Formula & Symmetry & Case & Functional & Remark & Magnetic moment [μB per atom] \\
\hline
Mn2Pd6Ag & C2/m & (100) surface, 8.2 Å film & r²SCAN & not the ground state & 1.10 \\
UCu$_2$As$_2$ (11-20) & P-3m1, #164 & 4.0 Å thin film & rVV10 & - & 0.43 \\
RbLiRhF$_6$ & P312, #149 & - & r2SCAN+rVV10 & - & 0.11 \\
Mn2Bi3 & - & (0001) film, about 9 Å thick, with Ti for the outermost Mn & r²SCAN & doubtful: the result may owe much to the strain of another method's geometry & 0.58 \\